Calculated properties

- KNaTl2Br4 (P2/m): DFT-r2SCAN volume 34.3 Å³/atom